rVV10 gives Hf2SnS6 in P-3m1 a calculated minimum direct band gap of 1.599 eV. DD-r2SCANH+SOC gives Mg$_{2}$Al$_{3}$GaO$_{8}$ in Cm a calculated minimum direct band gap of 8.153 eV.